{"compound": "Ti2N (titanium nitride)", "space_group": "P4_2/mnm, tetragonal", "system": "Sn_i center", "method": "r2SCAN", "magnetic moment of Sn [μB]": 0.0, "relaxation volume [Å³]": 21.3, "shortest Sn-Ti distance [Å]": 2.38, "shortest Sn-N distance [Å]": 2.80}
{"compound": "Ti(NH2)Cl4 on the N/Ti-terminated (100) surface of TiN", "method": "rev-vdW-DF2", "N-H bond length within the adsorbate [Å]": 1.02}
{"compound": "gas-phase reaction NbF5(NMe3) → NbF5 + NMe3", "method": "CCSD(T)//PBE0-D3(BJ)", "remark": "not checked against measurements", "bond dissociation enthalpy at 298 K [kJ/mol]": 139.1}
{"compound": "polar orthorhombic (Pca21) Hf0.5Zr0.5O2 with Y on 6.25% of the cation sites and compensating vacancies on 1.56% of the O sites", "system": "(111)-oriented film at 0% epitaxial strain, biaxial, one Hf15Zr15Y2O63 special quasirandom structure, uniform switching through the Pbcm phase, oxygen ions passing through the cation planes", "method": "r²SCAN+rVV10", "remark": "this method missed its lab check; real films switch at far lower fields", "intrinsic coercive field from the path's steepest slope (forward) [MV/cm]": 17.8, "intrinsic coercive field from the path's steepest slope (backward) [MV/cm]": 16.4}